At the DFT-PBE level, the Al2NP(11-20) surface (P3m1) (8.7 Å film) shows a mean distance to the nearest neighbour of 1.988 Å, a distance between the film's outermost nuclei of 8.070 Å and a shortest distance between two atoms of 1.813 Å.
At the PET-OMat-S (machine-learned potential) level, the LaMnRuSi2(100) surface (I-4m2) (6.1 Å film) shows a surface energy of 1.70 J/m2.
According to PET-OMat-S (machine-learned potential), the (11-20) surface of TiWC2 (R-3m) (4.5 Å film) has a surface energy of 2.82 J/m2.
According to DFT-PBE, the HfPtSi2(100) surface (Pmn2_1) (8.2 Å film) has a density of states within about 0.2 eV of the Fermi level of 0.390 states/eV per atom.
At the RPBE level, the cotunnite-type strontium dihydride(001) surface (18.0 Å film) shows an ionization energy of 4.29 eV.
According to DFT-PBEsol, a neutral Pd vacancy (V_Pd) in Pd2Al3 (C2/m) (under -1.5% of biaxial strain in the (11-20) plane, 30-atom cell) has a density of states within about 0.4 eV of the Fermi level of 0.278 states/eV per atom.
According to PET-MAD-S 1.6 (machine-learned potential), ordered Sc0.5In0.5N (Pmmn) (remark: without LO-TO splitting) has a highest zone-center phonon frequency of 594 cm-1.
At the DFT (LDA) level, a nanosheet of SbInSeTe2 (R3m) (3 layers) (remark: doubtful) shows a work function of 4.48 eV.
At the DFT-HSE06 level, the (10-10) surface of Al6As5P (P31m) (18.1 Å film) shows an ionization energy of 5.83 eV.
According to DFT-PBEsol, MgZnO2 (P-4m2) has an elastic constant C44 of 69.91 GPa.
According to DFT-PBE, a Sb substitutional on Si (Sb_Si) (4-fold site) in ordered Ge0.5Si2.5N4 (R-3m) (1 in 20) (remark: doubtful) has a substitution energy of 5.69 eV.
According to DFT-PBE, a neutral O vacancy (site 3 of 3) in ZrTi3O8 (C222) (36-atom cell, from the pure elements) has a formation energy of 5.10 eV.
According to DFT-PBEsol, HgZn4Se3Te2 (R3m) has a lattice constant a of 4.158 Å, a lattice constant c of 51.46 Å, a density of 6.171 g/cm³, a mean distance to the nearest neighbour of 2.509 Å and a shortest distance between two atoms of 2.431 Å.
At the DFT-r2SCAN level, Zr2NbSiN2 (Cm) shows a density of states within about 0.4 eV of the Fermi level of 0.397 states/eV per atom.
At the rev-vdW-DF2 level, a neutral Li interstitial in Hf3S2Se3Te (P3m1) (36-atom cell) shows a density of states within about 0.4 eV of the Fermi level of 0.208 states/eV per atom.
According to DFT-PBEsol, an Ir substitutional on Fe (Ir_Fe) in löllingite (iron diarsenide) (1 in 8) has a lattice constant a of 5.257 Å, a lattice constant b of 5.940 Å, a lattice constant c of 2.881 Å, a mean distance from the doped site to its 6 nearest neighbours of 2.448 Å and a change in volume per atom of 2.267 %.
At the HSE06@PBE level, a Si substitutional on Ge (Si_Ge) in a sheet of Sb2Ge3O9 (1 in 6) shows an electron affinity of 1.77 eV.
At the DFT-HSE06 level, ZrPbSiO6 (P2) shows a calculated band gap of 3.83 eV.
At the rev-vdW-DF2 level, AlB2-type vanadium diboride (P6/mmm) shows a density of states within about 0.4 eV of the Fermi level of 0.390 states/eV per atom.
At the EAM (force field) level, the Fe2Ni3(10-11) surface (R-3m) (6.4 Å film) shows a surface energy of 1.86 J/m2.
According to DFT (LDA), the ordered In0.5Ga0.5P(100) surface (Pmn2_1) (4.0 Å film) has an ionization energy of 5.87 eV.
According to rev-vdW-DF2, the Ti2BC(100) surface (P2_1/m) (4.4 Å film) has a density of states within about 0.2 eV of the Fermi level of 0.537 states/eV per atom.
In the lab, the (110) surface of ZnSe (F-43m) shows a surface energy of 0.6 J/m² ((110) face, fracture energy, fracture experiments). At the PET-OMat-S (machine-learned potential) level, the sphalerite zinc(II) selenide(110) surface (14.2 Å film) shows a surface energy of 0.30 J/m2.
At the DFT-PBE level, the CoNiGeSi(010) surface (Pmc2_1) (17.7 Å film) shows a mean distance to the nearest neighbour of 2.297 Å, a distance between the film's outermost nuclei of 16.36 Å and a shortest distance between two atoms of 2.240 Å.
According to DFT-PBEsol, a film with its surfaces parallel to the (100) planes of WIr (about 11 Å thick, with Ru for the outermost Ir) has a work function of 4.87 eV.
At the SevenNet-l3i5+D3(BJ) (machine-learned potential) level, a nanosheet of γ-gallium(II) selenide (3 layers) shows a cleavage energy of 0.32 J/m2.
At the GFN1-xTB (tight binding) level, ordered Sn0.125Ge0.125Si0.75 (R3m) shows a calculated gap between filled and empty levels of 0.016 eV.
At the DFT-PBEsol level, the ordered GeS0.5Te0.5(010) surface (Cm) (9.9 Å film) shows a surface energy of 0.38 J/m2.
According to vdW-DF, a film with its surfaces parallel to the (001) planes of VPt2 (about 13 Å thick, with Ni for the outermost Pt) has a net magnetic moment of 0.18 μB/atom.
At the DFT (LDA) level, Sb substituting for Mo in TiMoN2 (P-6m2) (25% Sb) shows a density of states within about 0.4 eV of the Fermi level of 0.427 states/eV per atom.
At the optB88-vdW level, a neutral Se-on-Mo antisite in NbMoS2Se2 (P-6m2) (24-atom cell) shows a density of states within about 0.4 eV of the Fermi level of 0.569 states/eV per atom.
At the DFT-PBEsol level, the (001) surface of orthorhombic LaScO3 (Pnma) (11.3 Å film) shows an electron affinity of 1.95 eV.